Computed values

rubidium gallium copper nitride (RbGaCuN2) (space group #115) | PET-OMat-S (machine-learned potential) | V/N 17.9 Å^3/atom